At the r²SCAN+rVV10 level, CuHg$_{2}$BSe$_{4}$ (I$\bar{4}$) (remark: doubtful: the gap is so narrow that the bands may be crossed or inverted) shows a theoretical band gap of 0.0 eV.
According to MACE-MPA-0 (machine-learned potential), Ba$_{4}$PtP (P2/m) (+1% equibiaxial strain in (010), other strain components zero) (remark: without LO-TO splitting) has a highest zone-center phonon frequency of 185 cm⁻¹.
According to DFT-r2SCAN, Rb4HgP2 (R-3m) has a formation energy of -0.5 eV per atom.
According to DFT (LDA), InTi$_{2}$C (R3m) (in the MgTi$_{2}$C lattice) has a density of states within about 0.2 eV of the Fermi level of 0.378 states/eV per atom and a mean Fermi velocity of 3.724 10⁵ m/s.
At the DFT-HSE06 level, Ba$_{2}$CuIn (Fm$\bar{3}$m) shows a lowest optical phonon at the zone centre (negative if imaginary) of 35.77 cm⁻¹.
At the DFT-r2SCAN level, TaNi$_{2}$ (Immm) (remark: without LO-TO splitting) shows a highest zone-center phonon frequency of 257 cm⁻¹.
According to DFT-PBEsol, HgRh$_{2}$NiC (P4/mmm) (remark: without LO-TO splitting) has a highest zone-center phonon frequency of 453 cm⁻¹.
At the DFT-HSE06 level, Pb2CdS2Se (Cm) (+2% biaxial strain in the (001) plane) shows a theoretical band gap of 1.4 eV.
According to mBJ, ordered Sc$_{0.25}$In$_{0.5}$Al$_{0.25}$N (C2/m) has a hole mass (harmonic mean over directions) of 0.587 m_e.
According to r²SCAN+SOC, Lu$_{2}$ZrP$_{3}$ (I4/mmm) has a volume of 20 Å³ per atom.
At the WC level, Ag$_{2}$CuIn (F$\bar{4}$3m) shows a formation energy of 0.0 eV per atom.
According to rVV10, Hf$_{2}$TiO$_{6}$ (P$\bar{3}$m1) has a volume of 13 Å³ per atom.
According to rVV10, GeTiO3 (P21/m) has a volume of 14 Å³ per atom.
At the MS-B86bl level, Ti2TaGe (Fm-3m) shows a density of states within about 0.2 eV of the Fermi level of 0.701 states/eV per atom and a mean Fermi velocity of 3.546 10⁵ m/s.
According to PET-OMat-S+D3(BJ) (machine-learned potential), NaCaCoH6 (F-43m) (remark: without LO-TO splitting) has a highest zone-center phonon frequency of 1839 cm⁻¹.
According to DFT-PBEsol, BaCu2GeSe4 (I222) (+0.75% biaxial strain in the (001) plane) has a lowest optical phonon at the zone centre (negative if imaginary) of -37.61 cm⁻¹.